compound	system	functional	remark	ΔE_rxn for the ligand-uptake step [eV]
clean a-Al2O3	reaction Al(CH3COO)* + CH3COOH(g) → Al(CH3COO)2* + H* (on O) at a top Al atom (originally bonded to 3 O), 1.11 nm² surface cell	rev-vdW-DF2//r2SCAN+rVV10	not checked against measurements; one patch of a glass that a learned potential made	-2.71
α-AlF3(01-12) with one extra AlF3 formula unit	reaction Al* + F* + C2H6(g) → Al(C2H5)* + HF(g) at the added Al atom (originally bonded to 5 F), 1.92 nm² surface cell	r2SCAN+rVV10	not checked against measurements	1.96
amorphous HfO2 with 6.7 F per nm²	reaction HfH2* + F* + SiH4(g) → HfH3* + SiH3F(g) at a top Hf atom (originally bonded to 5 F and 1 O), 1.19 nm² cell	ωB97M-V//r2SCAN+rVV10	not checked against measurements; one patch of a glass that a learned potential made; the surface is metastable, as it has a lower form	0.94